First-principles data

| formula | functional | remark | energy of the proposed path's top above the adsorbed reactant [eV] |
|---|---|---|---|
| Mo(c-C(CHCH₃)CHCHCHCHCH)* → Mo* + c-C(CHCH₃)CHCHCHCHCH* on Mo(321) | r²SCAN+rVV10//rev-vdW-DF2 | the same calculation in rev-vdW-DF2 missed its lab check; no saddle, as the path falls straight to the products | 0.20 |